With HSE06, we obtain for Hf replacing Ge in alpha-quartz GeO2 [P3121] (charge +1, spin 1/2, about C1 symmetry, nucleus: Ge with 4 O at 1.73 to 1.76 Å, 3.59 Å from the atom with the most spin) (remark: the isotropic part lacks core polarization) an a_iso(⁷³Ge) of 1.26 MHz and a ⁷³Ge axial hyperfine parameter b (defined by A∥ = a + 2b) of -0.06 MHz.